With GGA-PBE, we obtain for Ga3Sc2AlN6 (P31m, No. 157) a calculated band gap of 2.49 eV.
With GGA-PBEsol, we obtain for Co4Pd3(100) (C2/m, No. 12) (film thickness 5.2 Å) a calculated band gap of 0.00 eV.